First-principles data

Compound, Symmetry, Theory, Remark, Result
VTe2, P-3m1, LDA (VWN), -, density of states within about 0.2 eV of the Fermi energy 0.941 states/eV per atom; average Fermi velocity 1.967 10⁵ m/s; DOS spin polarization near E_F 50.60 %; maximum local spin moment 1.152 μ_B
Cu2InGaS4, "I-4, tetragonal", SCAN, doubtful: it includes the strain energy of another functional's geometry, E_f -0.67 eV atom⁻¹